Simulation summary

When Al11Ga4Li5N10O10 (space group Pmc21) is calculated with DFT-r2SCAN (remark: no self-trapped carrier was found), the hole self-trapping energy is 0.00 eV.

When the iron aluminum nitride FeAlN2 (space group Pna21) is calculated with DFT-r2SCAN, the largest atomic moment is 3.42 μB, the magnetisation is 0.00 T and the lead of parallel spins over the best other order is -492 meV per magnetic atom.

When the iridium platinum silicide IrPt3Si2 (space group P-62m) is calculated with DFT-r2SCAN, the volume is 14 Å³ per atom.

When L10 PdAg (space group P4/mmm) is calculated with r2SCAN+rVV10, the formation energy is -0.1 eV per atom.

When Ba2Ge3Si (space group Pnma) is calculated with r2SCAN+rVV10, the flatness of the equilibrium shape is 1, the share of the equilibrium shape on its main form of face is 24 %, the mean surface energy of the equilibrium shape is 0.63 J/m², the formation energy of a 5 nm particle is -0.443 eV per atom and the sphericity of the equilibrium shape is 0.95.

When Hf3N4 (space group I-43m) is calculated with DFT-r2SCAN, the formation energy is -1.8 eV per atom.

When CuScTi2S6 (space group P1) is calculated with DFT-r2SCAN, the bulk modulus is 53 GPa.

We ran DFT-r2SCAN on the magnesium zinc oxide Mg4ZnO5 (space group Cmcm) and found that its net magnetic moment is 0.0 μB per atom.